First-principles data

HfIrGa<sub>5</sub> [P4/mmm, #123] by PET-MAD-S 1.6 (machine-learned potential) => elastic modulus C<sub>44</sub> 42.12 GPa, VRH Poisson's ratio 0.306, polycrystalline P-wave velocity 3.939 km s⁻¹, speed of sound (shear waves, polycrystal) 2.081 km s⁻¹, θ<sub>D</sub>^el 269.8 K
Zr2Nb3CrN6 [P3m1], spins ferromagnetic by LDA => N(E) within ~0.4 eV of E<sub>F</sub> 0.418 states/eV per atom, spin polarization around the Fermi energy -3.73 %, largest local magnetic moment (spin contribution) 1.920 Bohr magnetons